Calculated properties

Q: What does PBEsol give for Mn substituting for Ni at the coincidence interface of Si-terminated NiSi2(111) with O-terminated α-quartz SiO2(0001) (one solute atom per 0.88 nm², matched at 7:4 surface cells, rotated by 19.1°, SiO2 strained by 2.4% and 2.4%) (remark: not checked against measurements; an idealized interface, with no sites tried inside the SiO2; the partner has distorted)?
A: The minimum segregation energy over all sites, relative to a substitutional site in bulk NiSi$_{2}$ (negative if bound) is 0.43 eV.